DFT results

With PBEsol + Kubo-Greenwood, we obtain for amorphous V3Si (melt-quenched, begun with parallel moments, atoms at rest, two spin channels in parallel) (remark: this method missed its lab check on glasses; spin mixing could raise it; a learned potential made the glass) an electrical resistivity in the T → 0 limit of 156 uOhm cm.
With r²SCAN + Kubo-Greenwood on PBEsol geometries, we obtain for amorphous Ta72Si18N10 (melt-quenched, atoms at rest) (remark: this method missed its lab check on glasses; quenched so fast that a real film may be bonded otherwise; a learned potential made the glass) an electrical resistivity in the T → 0 limit of 189 uOhm cm.
Calculations on amorphous Ru$_{36}$Ta$_{24}$C$_{40}$ (a-Ru$_{36}$Ta$_{24}$C$_{40}$) (melt-quenched, frozen ions) with r²SCAN + Kubo-Greenwood on PBEsol geometries (remark: this method missed its lab check on glasses; some light atoms bonded to each other; a learned potential made the glass) yield an electrical resistivity in the T → 0 limit of 217 uOhm cm.
With r²SCAN + Kubo-Greenwood on PBEsol geometries, we obtain for random substitution of titanium by zirconium in titanium disilicide (space group Fddd) (concentration 19% on the titanium sublattice, 6.2 per 100 sites overall, frozen ions, orientationally averaged) (remark: the extrapolation to zero broadening is over 20% unsure; unreliable and perhaps mostly an artifact, as the method gives even the perfect crystal a sizable resistivity) a ρ$_{res}$ of 3.4 uOhm cm and a residual electrical resistivity normalized by defect concentration of 0.55 μΩ cm per % of sites.
With r²SCAN + Kubo-Greenwood on PBEsol geometries, we obtain for amorphous Ti$_{54}$Al$_{36}$O$_{10}$ (a-Ti$_{54}$Al$_{36}$O$_{10}$) (melt-quenched, frozen ions) (remark: this method missed its lab check on glasses; a learned potential made the glass) an electrical resistivity in the T → 0 limit of 214 uOhm cm.
Calculations on amorphous Ru45Al30N25 (melt-quenched, atoms at rest) with r²SCAN + Kubo-Greenwood on PBEsol geometries (remark: this method missed its lab check on glasses; its elements have begun to separate, so it may depend on the cell's size; not fully relaxed; a learned potential made the glass) yield an electrical resistivity in the T → 0 limit of 262 uOhm cm.
Calculations on random substitution of copper by platinum in copper (space group Fm$\bar{3}$m) (2.9 defects per 100 lattice sites, static lattice, directionally averaged) with r²SCAN + Kubo-Greenwood on PBEsol geometries (remark: spin-orbit coupling, which is left out, would probably raise it) yield a ρ$_{res}$ of 4.1 uOhm cm and a residual electrical resistivity normalized by defect concentration of 1.4 μΩ cm per % of sites.
With LDA + Kubo-Greenwood on PBEsol geometries, we obtain for randomly placed Co vacancies in Co2Si (space group Pnma) (12.0 per 100 lattice sites, or 18% of the Co sites, begun with parallel moments, atoms at rest, averaged over directions, two spin channels in parallel) (remark: may be somewhat high, as the method gives the perfect crystal a resistivity too; spin mixing could raise it; the host has few or slow carriers, so it may be off severalfold; any ferromagnetism of this host is weak, and may not be real; a cell changed shape, which a film might not allow) a ρ$_{res}$ of 174 uOhm cm and a residual electrical resistivity normalized by defect concentration of 15 μΩ cm per % of sites.
Calculations on amorphous Mo$_{54}$N$_{36}$O$_{10}$ (a-Mo$_{54}$N$_{36}$O$_{10}$) (melt-quenched, frozen ions) with r²SCAN + Kubo-Greenwood on PBEsol geometries (remark: this method missed its lab check on glasses; not fully relaxed; a learned potential made the glass) yield an electrical resistivity in the T → 0 limit of 233 uOhm cm.
Calculations on amorphous Ta$_{60}$Al$_{15}$N$_{25}$ (a-Ta$_{60}$Al$_{15}$N$_{25}$) (melt-quenched, frozen ions) with r²SCAN + Kubo-Greenwood on PBEsol geometries (remark: this method missed its lab check on glasses; a learned potential made the glass) yield an electrical resistivity in the T → 0 limit of 216 uOhm cm.
With r²SCAN + Kubo-Greenwood on PBEsol geometries, we obtain for random substitution of silicon by cobalt in cobalt disilicide (space group Fm$\bar{3}$m) (defect site fraction 12.1/100 overall, 18% on Si sites, FM initial guess, static ions, mean over x, y and z, σ = σ_↑ + σ_↓) (remark: spin mixing could raise it; this functional tends to overestimate metals' moments) a ρ$_{res}$ of 151 uOhm cm and a residual electrical resistivity normalized by defect concentration of 13 μΩ cm per % of sites.
With r²SCAN + Kubo-Greenwood on PBEsol geometries, we obtain for amorphous Cu$_{2}$Al$_{3}$ (a-Cu$_{2}$Al$_{3}$) (melt-quenched, frozen ions) (remark: this method missed its lab check on glasses; a learned potential made the glass) an electrical resistivity in the T → 0 limit of 60.5 uOhm cm.